First-principles data

crystal; symmetry; case; functional; remark; result
monoclinic ZrO2; P21/c; Ga on Zr's site next to Ti on Zr's site, charge -1, atom: Ti with 7 O at 1.88 to 2.40 Å, part of the defect; PBEsol ΔSCF on r²SCAN geometries; such values missed their lab check, which had only other elements; ΔE_B(Ti 2p) relative to Ti_Zr (q = 0) -0.29 eV
TiN(001)–amorphous SiO2–TiN(001) junction with O added at an areal density of 1.7 nm⁻²; -; "Ti atom (bonded to 5 N at 2.06 to 2.15 Å and 1 O at 2.12 Å; bonded to the added O; 2.2 Å into the electrode from the electrode's outer plane) at O on N's site (in the electrode's outer plane) in a stack"; PBEsol ΔSCF on r²SCAN geometries; "atoms' shifts narrowly missed their lab check; one small model of the interface"; "Ti 2p binding energy shift with respect to the same atom without the defect 0.06 eV; Ti 2p core-level shift in the initial-state approximation, with respect to the same atom in the absence of the defect 0.10 eV; contribution of final-state screening to the titanium 2p XPS shift compared with the same atom without the defect -0.04 eV"
TiN(001)–amorphous ZrO2–TiN(001) junction with O added at an areal density of 5.2 nm⁻²; -; "Ti atom (bonded to 3 O at 1.90 to 2.24 Å and 4 N at 2.01 to 2.64 Å; bonded to the added O; 0.5 Å outside the electrode's outer plane) at O on N's site (in the electrode's outer plane) in a stack"; LAK ΔSCF on r²SCAN geometries; "atoms' shifts narrowly missed their lab check; one small model of the interface"; Ti 2p binding energy shift with respect to the same atom without the defect 0.07 eV